Computed values

Crystal  Case  Method  one third of the trace of the static dielectric tensor at fixed strain  Static dielectric constant along the long a axis at fixed strain  b-axis static k value at fixed strain  Static dielectric constant along the polar c axis at fixed strain
HfO₂:Al (Pca2₁, 6.25% cation-site substitution, 1.56% of O sites vacant for charge balance)  stress-free, one quasi-random Hf30Al2O63 cell  r2SCAN+rVV10  23.1  19.1  23.3  26.8